Calculated properties

## rhombohedral La2NiMnO6 in R-3
r2SCAN results
bulk modulus: 183 GPa

## Ta2Ge in Pnma
r2SCAN results
volume: 16.9 Å³/atom

## Mg2ZnSeS2 in Cmc2_1
Meep, on r2SCAN with the gap of HSE06 results
efficiency of a flat lens's zone at 532 nm: 38.8 %

## calcium zinc arsenate hydroxide (CaZn(AsO4)(OH)) in P2_12_12_1
r2SCAN results
magnetic moment: 0.00 μB/atom